Simulation summary

- cubic Ni₇InSi₁₆(1 1 0) slab in No. 225, no spin: r²SCAN surface energy 0.82 J/m²